Crystal, System, Theory, Remark, Result
an isolated pair of neutral S and Ta atoms, "lowest electronic state found, head-on collision, by centre-of-mass energy", scalar-relativistic LDA, not checked against measurements, distance of closest approach (at 1000 eV) 0.576 Å; distance of closest approach (at 3000 eV) 0.4077 Å
isolated neutral Ni–Ni diatomic system, "lowest electronic state found, head-on collision, by centre-of-mass energy", scalar-relativistic r2SCAN, not checked against measurements, distance of closest approach (at 1000 eV) 0.527 Å; distance of closest approach (at 3000 eV) 0.3769 Å
an isolated pair of neutral Rh and Xe atoms, "lowest electronic state found, head-on collision, by centre-of-mass energy", scalar-relativistic PBE0, not checked against measurements, distance of closest approach (at 1000 eV) 0.720 Å; distance of closest approach (at 3000 eV) 0.520 Å
isolated neutral Cs–Bi atom pair, "lowest electronic state found, head-on collision, by centre-of-mass energy", scalar-relativistic MP2, "not checked against measurements; lacks spin-orbit coupling, which matters here", distance of closest approach (at 1 eV) 2.623 Å; distance of closest approach (at 3 eV) 2.339 Å; distance of closest approach (at 10 eV) 2.017 Å; distance of closest approach (at 30 eV) 1.707 Å; distance of closest approach (at 100 eV) 1.362 Å
an isolated pair of neutral Mo and Cs atoms, "lowest electronic state found, head-on collision, by centre-of-mass energy", scalar-relativistic PBE0, not checked against measurements, distance of closest approach (at 1 eV) 2.439 Å; distance of closest approach (at 3 eV) 2.153 Å; distance of closest approach (at 10 eV) 1.835 Å; distance of closest approach (at 30 eV) 1.560 Å; distance of closest approach (at 100 eV) 1.256 Å; distance of closest approach (at 300 eV) 0.980 Å
isolated neutral Mn–Sr atom pair, "lowest electronic state found, head-on collision, by centre-of-mass energy", scalar-relativistic ωB97M-V, not checked against measurements, distance of closest approach (at 1 eV) 2.831 Å; distance of closest approach (at 3 eV) 2.087 Å; distance of closest approach (at 10 eV) 1.583 Å; distance of closest approach (at 30 eV) 1.302 Å; distance of closest approach (at 100 eV) 1.029 Å; distance of closest approach (at 300 eV) 0.805 Å
isolated neutral K–Ir atom pair, "lowest electronic state found, head-on collision, by centre-of-mass energy", scalar-relativistic MP2, not checked against measurements, distance of closest approach (at 300 eV) 0.844 Å; distance of closest approach (at 1000 eV) 0.616 Å; distance of closest approach (at 3000 eV) 0.4362 Å
isolated neutral Br–Cs atom pair, "lowest electronic state found, head-on collision, by centre-of-mass energy", scalar-relativistic r2SCAN, not checked against measurements, distance of closest approach (at 1 eV) 2.163 Å; distance of closest approach (at 3 eV) 2.071 Å; distance of closest approach (at 10 eV) 1.865 Å; distance of closest approach (at 30 eV) 1.582 Å; distance of closest approach (at 100 eV) 1.244 Å; distance of closest approach (at 300 eV) 0.949 Å
isolated neutral Br–Y atom pair, "lowest electronic state found, head-on collision, by centre-of-mass energy", scalar-relativistic CCSD(T), not checked against measurements, distance of closest approach (at 3000 eV) 0.446 Å
isolated neutral P–Xe atom pair, "lowest electronic state found, head-on collision, by centre-of-mass energy", scalar-relativistic LDA, not checked against measurements, distance of closest approach (at 1000 eV) 0.574 Å; distance of closest approach (at 3000 eV) 0.385 Å
isolated neutral V–Lu atom pair, "lowest electronic state found, head-on collision, by centre-of-mass energy", scalar-relativistic Hartree-Fock, not checked against measurements, distance of closest approach (at 3 eV) 2.007 Å; distance of closest approach (at 10 eV) 1.646 Å; distance of closest approach (at 30 eV) 1.355 Å; distance of closest approach (at 100 eV) 1.063 Å; distance of closest approach (at 300 eV) 0.836 Å; distance of closest approach (at 1000 eV) 0.616 Å
isolated neutral Be–Ba atom pair, "lowest electronic state found, head-on collision, by centre-of-mass energy", scalar-relativistic CCSD(T), "not checked against measurements; less sure, as one determinant describes the pair poorly", distance of closest approach (at 3 eV) 1.995 Å; distance of closest approach (at 10 eV) 1.521 Å
isolated neutral P–K atom pair, "lowest electronic state found, head-on collision, by centre-of-mass energy", scalar-relativistic r2SCAN, not checked against measurements, distance of closest approach (at 1000 eV) 0.4372 Å; distance of closest approach (at 3000 eV) 0.2761 Å
isolated neutral N–Ar atom pair, "lowest electronic state found, head-on collision, by centre-of-mass energy", scalar-relativistic CCSD(T), not checked against measurements, distance of closest approach (at 1 eV) 2.161 Å; distance of closest approach (at 3 eV) 1.828 Å; distance of closest approach (at 10 eV) 1.218 Å; distance of closest approach (at 30 eV) 0.975 Å; distance of closest approach (at 100 eV) 0.749 Å; distance of closest approach (at 300 eV) 0.536 Å
isolated neutral Al–Te atom pair, "lowest electronic state found, head-on collision, by centre-of-mass energy", scalar-relativistic LDA, not checked against measurements, distance of closest approach (at 1000 eV) 0.543 Å; distance of closest approach (at 3000 eV) 0.366 Å
an isolated pair of neutral H and Zn atoms, "lowest electronic state found, head-on collision, by centre-of-mass energy", scalar-relativistic ωB97M-V, not checked against measurements, distance of closest approach (at 1000 eV) 0.1608 Å; distance of closest approach (at 3000 eV) 0.0813 Å
isolated neutral Br–Br diatomic system, "lowest electronic state found, head-on collision, by centre-of-mass energy", scalar-relativistic CCSD(T), not checked against measurements, distance of closest approach (at 1 eV) 1.847 Å; distance of closest approach (at 3 eV) 1.761 Å; distance of closest approach (at 10 eV) 1.596 Å; distance of closest approach (at 30 eV) 1.382 Å; distance of closest approach (at 100 eV) 1.105 Å; distance of closest approach (at 300 eV) 0.844 Å
isolated neutral Ar–Hf atom pair, "lowest electronic state found, head-on collision, by centre-of-mass energy", scalar-relativistic CCSD(T), "not checked against measurements; lacks spin-orbit coupling, which matters here", distance of closest approach (at 1 eV) 2.379 Å; distance of closest approach (at 3 eV) 2.037 Å; distance of closest approach (at 10 eV) 1.706 Å; distance of closest approach (at 30 eV) 1.402 Å; distance of closest approach (at 100 eV) 1.086 Å
isolated neutral Rh–W atom pair, "lowest electronic state found, head-on collision, by centre-of-mass energy", scalar-relativistic ωB97M-V, not checked against measurements, distance of closest approach (at 300 eV) 0.946 Å; distance of closest approach (at 1000 eV) 0.721 Å; distance of closest approach (at 3000 eV) 0.531 Å
isolated neutral Si–Zn atom pair, "lowest electronic state found, head-on collision, by centre-of-mass energy", scalar-relativistic PBE0, not checked against measurements, distance of closest approach (at 1 eV) 1.818 Å; distance of closest approach (at 3 eV) 1.674 Å; distance of closest approach (at 10 eV) 1.436 Å; distance of closest approach (at 30 eV) 1.170 Å; distance of closest approach (at 100 eV) 0.895 Å; distance of closest approach (at 300 eV) 0.686 Å
isolated neutral Se–Pd atom pair, "lowest electronic state found, head-on collision, by centre-of-mass energy", scalar-relativistic r2SCAN, not checked against measurements, distance of closest approach (at 1 eV) 1.749 Å; distance of closest approach (at 3 eV) 1.682 Å; distance of closest approach (at 10 eV) 1.541 Å; distance of closest approach (at 30 eV) 1.352 Å; distance of closest approach (at 100 eV) 1.113 Å; distance of closest approach (at 300 eV) 0.888 Å
isolated neutral S–Ag atom pair, "lowest electronic state found, head-on collision, by centre-of-mass energy", scalar-relativistic LDA, not checked against measurements, distance of closest approach (at 1000 eV) 0.555 Å; distance of closest approach (at 3000 eV) 0.379 Å
isolated neutral K–Zn atom pair, "lowest electronic state found, head-on collision, by centre-of-mass energy", scalar-relativistic ωB97M-V, not checked against measurements, distance of closest approach (at 1000 eV) 0.514 Å; distance of closest approach (at 3000 eV) 0.3426 Å
isolated neutral C–Tl atom pair, "lowest electronic state found, head-on collision, by centre-of-mass energy", scalar-relativistic r2SCAN, "not checked against measurements; lacks spin-orbit coupling, which matters here", distance of closest approach (at 1 eV) 1.631 Å; distance of closest approach (at 3 eV) 1.535 Å; distance of closest approach (at 10 eV) 1.354 Å; distance of closest approach (at 30 eV) 1.141 Å; distance of closest approach (at 100 eV) 0.887 Å
isolated neutral Ti–Cs atom pair, "lowest electronic state found, head-on collision, by centre-of-mass energy", scalar-relativistic LDA, not checked against measurements, distance of closest approach (at 1 eV) 2.125 Å; distance of closest approach (at 3 eV) 1.964 Å; distance of closest approach (at 10 eV) 1.720 Å; distance of closest approach (at 30 eV) 1.454 Å; distance of closest approach (at 100 eV) 1.142 Å; distance of closest approach (at 300 eV) 0.872 Å
isolated neutral Ne–Bi atom pair, "lowest electronic state found, head-on collision, by centre-of-mass energy", scalar-relativistic PBE0, "not checked against measurements; lacks spin-orbit coupling, which matters here", distance of closest approach (at 1 eV) 2.341 Å; distance of closest approach (at 3 eV) 1.978 Å; distance of closest approach (at 10 eV) 1.576 Å; distance of closest approach (at 30 eV) 1.299 Å; distance of closest approach (at 100 eV) 1.024 Å
isolated neutral S–Bi atom pair, "lowest electronic state found, head-on collision, by centre-of-mass energy", scalar-relativistic Hartree-Fock, not checked against measurements, distance of closest approach (at 300 eV) 0.867 Å; distance of closest approach (at 1000 eV) 0.620 Å; distance of closest approach (at 3000 eV) 0.4307 Å
isolated neutral F–Sn atom pair, "lowest electronic state found, head-on collision, by centre-of-mass energy", scalar-relativistic Hartree-Fock, not checked against measurements, distance of closest approach (at 1000 eV) 0.4837 Å; distance of closest approach (at 3000 eV) 0.3153 Å
isolated neutral Br–La atom pair, "lowest electronic state found, head-on collision, by centre-of-mass energy", scalar-relativistic PBE0, not checked against measurements, distance of closest approach (at 1000 eV) 0.689 Å; distance of closest approach (at 3000 eV) 0.4854 Å
an isolated pair of neutral He and Kr atoms, "lowest electronic state found, head-on collision, by centre-of-mass energy", scalar-relativistic LDA, the same calculation in r2SCAN missed its lab check on noble gases' repulsion below 80 eV, distance of closest approach (at 1000 eV) 0.2412 Å; distance of closest approach (at 3000 eV) 0.1377 Å
isolated neutral Ne–Cu atom pair, "lowest electronic state found, head-on collision, by centre-of-mass energy", scalar-relativistic r2SCAN, not checked against measurements, distance of closest approach (at 1000 eV) 0.4125 Å; distance of closest approach (at 3000 eV) 0.2699 Å
isolated neutral Ne–Ta atom pair, "lowest electronic state found, head-on collision, by centre-of-mass energy", scalar-relativistic MP2, not checked against measurements, distance of closest approach (at 1000 eV) 0.509 Å; distance of closest approach (at 3000 eV) 0.3487 Å